DFT results

ordered Hf0.5Zr0.5O2 [#7], pair made of F substituting for O and H in an interstitial position, an ordered alloy, in its lowest form at each charge
functional: HSE06
remark: it may have changed its form; not checked against measurements
E_form(ε_biax = -2%) − E_form(ε_biax = 0), (001) plane, q = 0: -43 meV

pristine ruthenium (0001) substrate, O atom (in C4CrO4; bonded to C, and to Ru of the surface; O-C 1.21 Å, O-surface Ru 2.24 Å) of reacted Cr(CO)6 (split into C4CrO4 (on Ru) and 2 × CO (on Ru)), coverage 0.99 per nm²
functional: r2SCAN on r2SCAN+rVV10 geometries
remark: other products may be lower
ground-state Bader charge of O: -1.16 e
net Bader charge of the core-ionized oxygen atom, core-hole charge included: -0.77 e
Bader electrons gained by the adsorbate upon core-hole creation (overestimates the charge transfer): 0.87